| Crystal | Space group | Case | Method | Remark | Result | lab value |
|---|---|---|---|---|---|---|
| strontium ruthenium niobium oxide (Sr2RuNbO6) | P4/mmm | at 1.5 GPa | DFT-PBEsol | doubtful | density of states within about 0.2 eV of the Fermi level 0.278 states/eV per atom; spin polarisation near the Fermi level -3.20 %; largest spin moment on one atom 0.416 μB | - |
| Ti4Si3Ge | P2/m | +2.4% biaxial strain in the (001) plane | DFT (r2SCAN) | - | density of states within about 0.2 eV of the Fermi level 0.493 states/eV per atom | - |
| intermetallic Ni2Sn | P6_3/mmc | at 10 GPa | DFT (LDA) | - | density of states within about 0.2 eV of the Fermi level 0.573 states/eV per atom | - |
| 1T'-TaTe2 | C2/m | -1% biaxial strain in the (001) plane | LDA+SOC | - | density of states within about 0.2 eV of the Fermi level 0.386 states/eV per atom | - |
| intermetallic RuAg | P-6m2 | - | DFT-PBE | doubtful | density of states within about 0.2 eV of the Fermi level 1.222 states/eV per atom; mean Fermi velocity 3.537 10⁵ m/s; largest spin moment on one atom 0.916 μB | - |
| intermetallic PtAu | P-6m2 | - | DFT-PBE | doubtful | density of states within about 0.2 eV of the Fermi level 0.489 states/eV per atom | - |
| NbCrAlC | P-6m2 | +0.8% biaxial strain in the (11-20) plane | optB88-vdW | - | density of states within about 0.2 eV of the Fermi level 0.715 states/eV per atom; energy relative to the unstrained cell 1.775 meV/atom; mean in-plane stress, positive in tension 2.706 GPa | - |
| molybdenum platinum telluride (MoPtTe4) | P2/m | - | rev-vdW-DF2 | - | density of states within about 0.2 eV of the Fermi level 0.674 states/eV per atom | - |
| FeAl | Pm-3m | - | DFT-PBEsol | - | density of states within about 0.2 eV of the Fermi level 1.079 states/eV per atom; mean Fermi velocity 3.180 10⁵ m/s; spin polarisation near the Fermi level -73.54 %; shear modulus (Hill average) 107.8 GPa; Young's modulus (Hill average) 272.3 GPa; elastic constant C11 276.4 GPa | Young's modulus = 261 GPa (B2) |
| intermetallic MnNi | P-6m2 | - | DFT (LDA) | not the ground state; doubtful | density of states within about 0.2 eV of the Fermi level 1.448 states/eV per atom; mean Fermi velocity 2.778 10⁵ m/s | - |
| Sn4SSe2Te | Pm | on the lattice of Ge4SSe2Te | optB88-vdW | doubtful | density of states within about 0.2 eV of the Fermi level 0.036 states/eV per atom | - |
| ZrPtSe4 | P2/m | at 2 GPa | rev-vdW-DF2 | - | density of states within about 0.2 eV of the Fermi level 0.128 states/eV per atom | - |
| intermetallic AuAl2Bi2 | C2/c | -0.5% uniaxial strain along [001] | DFT-PBEsol | - | density of states within about 0.2 eV of the Fermi level 0.348 states/eV per atom; energy relative to the unstrained cell 0.091 meV/atom; uniaxial stress, positive in tension -0.440 GPa | - |
| GeBiGaS4 | I-4m2 | at 1 GPa | vdW-DF-cx | - | density of states within about 0.2 eV of the Fermi level 0.113 states/eV per atom | - |
| intermetallic AgCu2Al3 | P4/mmm | - | revPBE | - | density of states within about 0.2 eV of the Fermi level 0.339 states/eV per atom | - |
| tantalum titanium silicide (TaTi3Si4) | Pmmm | -0.8% biaxial strain in the (001) plane | DFT (LDA) | - | density of states within about 0.2 eV of the Fermi level 0.549 states/eV per atom; energy relative to the unstrained cell 0.833 meV/atom; mean in-plane stress, positive in tension -1.391 GPa | - |